Li3VSe2S2 (space group Cmm2) by r2SCAN+rVV10 -> calculated least direct gap 2.13 eV
monoclinic Cu₂CoSiO₅ (space group C2/m) by HSE06 -> calculated least direct gap 3.48 eV
orthorhombic TlCaCl₃ (space group Cmcm) by HSE06 -> calculated least direct gap 5.24 eV, calculated band gap with spin-orbit coupling 4.76 eV, calculated least direct gap with spin-orbit coupling 5.03 eV
orthorhombic RbZn₂AsH₂ (space group Cmcm) by HSE06 -> calculated least direct gap 2.81 eV, calculated band gap with spin-orbit coupling 2.60 eV
rhombohedral K₃U₄O₁₂ (space group R3̄m) by r2SCAN+U -> calculated least direct gap 1.47 eV, calculated band gap with spin-orbit coupling 1.20 eV
orthorhombic Rb₂BaCdAs₂ (space group Pmc2₁) by HSE06 -> calculated least direct gap 0.81 eV, calculated band gap with spin-orbit coupling 0.74 eV
Li2HfBr6 (space group P-31m) by HSE06 -> calculated least direct gap 4.44 eV, calculated band gap with spin-orbit coupling 4.13 eV, calculated least direct gap with spin-orbit coupling 4.23 eV
triclinic C₅H₈NO₈PSr₂ (space group P1̄) by HSE06 -> calculated least direct gap 5.89 eV, calculated band gap with spin-orbit coupling 5.86 eV
rhombohedral Cs₄KCuSb₂ (space group R3̄m) by HSE06 -> calculated least direct gap 1.58 eV, calculated band gap with spin-orbit coupling 1.24 eV, calculated least direct gap with spin-orbit coupling 1.43 eV
triclinic NiVF₆ (space group P1̄) by HSE06 -> calculated least direct gap 3.32 eV
cubic Sr₂NiRhO₆ (space group Fm3̄m) by HSE06 -> calculated least direct gap 1.19 eV
cubic BaSrHfSnO₆ (space group F4̄3m) by HSE06 -> calculated least direct gap 5.81 eV, calculated band gap with spin-orbit coupling 5.81 eV, calculated least direct gap with spin-orbit coupling 5.81 eV
hexagonal TlScTe₂ (space group P6₃/mmc) by HSE06 -> calculated least direct gap 1.29 eV, calculated band gap with spin-orbit coupling 0.21 eV, calculated least direct gap with spin-orbit coupling 1.10 eV
monoclinic B₄H₁₀ (space group P2₁/c) by HSE06 -> calculated least direct gap 7.40 eV, calculated band gap with spin-orbit coupling 7.26 eV
monoclinic K₂CuP₄O₁₂ (space group Cc) by HSE06 -> calculated least direct gap 4.67 eV
triclinic C₁₁H₁₂N₄O (space group P1̄) by HSE06 -> calculated least direct gap 4.16 eV, calculated band gap with spin-orbit coupling 4.10 eV
monoclinic Y₂CuB₄O₁₀ (space group P2₁/c) by HSE06 -> calculated least direct gap 3.94 eV
GaAsO3 (space group Pcca) by HSE06 -> calculated least direct gap 3.25 eV, calculated band gap with spin-orbit coupling 3.24 eV
hexagonal ScGaS₂ (space group P6₃/mmc) by HSE06 -> calculated least direct gap 1.95 eV, calculated band gap with spin-orbit coupling 0.99 eV
monoclinic Mg₂TaN₃ (space group C2/m) by HSE06 -> calculated least direct gap 2.54 eV, calculated band gap with spin-orbit coupling 2.11 eV, calculated least direct gap with spin-orbit coupling 2.54 eV
tetragonal CuMg₄O₅ (space group I4/mmm) by HSE06 -> calculated least direct gap 2.02 eV
trigonal ordered Ge₀.₂₅Si₀.₇₅O₂ (space group P3₂21) by GW (G0W0 from r2SCAN) -> calculated least direct gap 8.89 eV, quasiparticle weight at valence top 0.81, quasiparticle weight at conduction bottom 0.87, calculated band gap with spin-orbit coupling 8.85 eV, calculated least direct gap with spin-orbit coupling 8.89 eV
monoclinic BaAl₂Si₂O₈ (space group C2/c) by HSE06 -> calculated least direct gap 6.67 eV, calculated band gap with spin-orbit coupling 6.65 eV
tetragonal C₄H₁₂AuN (space group P4/nmm) by HSE06 -> calculated least direct gap 3.88 eV, calculated band gap with spin-orbit coupling 3.76 eV, calculated least direct gap with spin-orbit coupling 3.76 eV